Computed values

splitting of adsorbed MoI into molybdenum and iodine adatoms on the (110) face of molybdenum already covered with 14.3 silicon atoms per square nanometer, in-plane cell area 1.12 nm²; RPBE//rev-vdW-DF2 (remark: the surface itself rearranges; an adsorbed state may be short-lived; the layer rearranges into a higher form than its reference, and a lower one may exist; the top lies below the separated reactants or products); activation barrier from the adsorbed reactant 0.02 eV
the reaction CH2C(O)CHCHC(CC)CC* → CH2C(O)CHCC(CC)CC* + H* on Ru(10-11); r2SCAN+rVV10//rev-vdW-DF2 (remark: the same calculation in rev-vdW-DF2 missed its lab check); activation barrier from the adsorbed reactant 0.97 eV
loss of one H atom from adsorbed CH3CH2OH to the Ir(111) surface, leaving CH2CH2OH* and H*; rev-vdW-DF2 (remark: this method missed its lab check); activation barrier from the adsorbed reactant 0.63 eV; energy of the transition state relative to the gas-phase reactant -0.16 eV